1. tetragonal AlAu2InTe4 [I-4]: DFT-PBEsol energy of formation -0.20 eV/atom
2. chalcopyrite MgSiP2 [I-42d]: DFT-PBEsol energy of formation -0.42 eV/atom
3. tetragonal Ba2CoLi2O2Se2 [I4/mmm]: mBEEF (remark: doubtful: it includes the strain energy of another functional's geometry) energy of formation -1.83 eV/atom
4. monoclinic Ag2BGaSe2Te2 [C2]: vdW-DF3-opt2 (remark: doubtful: it includes the strain energy of another functional's geometry) energy of formation -0.11 eV/atom
5. tetragonal GeSi3WZr [P4mm]: DFT-r2SCAN energy of formation -0.23 eV/atom
6. tetragonal FeNi4 [I4/m]: SevenNet-0 (machine-learned potential) energy of formation -0.04 eV/atom
7. tetragonal Ca2CsP2Rb [P4mm]: DFT (LDA) energy of formation -0.88 eV/atom
8. La2SeSCl2 [Pmn21]: optB88-vdW energy of formation -2.66 eV/atom
9. tetragonal Ba2CuLiO4 [P4/mmm]: SevenNet-l3i5 (machine-learned potential) energy of formation -1.82 eV/atom
10. trigonal Al2C4Mo3W3 [P-3m1]: DFT-r2SCAN energy of formation 0.02 eV/atom
11. SrCaZn2Sn2 [P3m1]: DFT-HSE06 (remark: doubtful: it relaxed to a cell whose proportions differ from the given one's by over 8%) energy of formation -0.55 eV/atom
12. SrLa2ZnO5 [I4/mcm]: SevenNet-l3i5 (machine-learned potential) energy of formation -2.80 eV/atom